Calculated properties

Formula & Symmetry & Functional & Result & observed \\
\hline
thortveitite-type Mn₂P₂O₇ & C2/m & r2SCAN+U & density 3.71 g/cm³; energy above competing phases -30 meV/atom & density 3.707 g/cm³ (298 K) \\
Ca₆MnO₇(OH) & I4mm & DFT (r2SCAN) & density 3.36 g/cm³; cohesive energy 5.40 eV/atom & - \\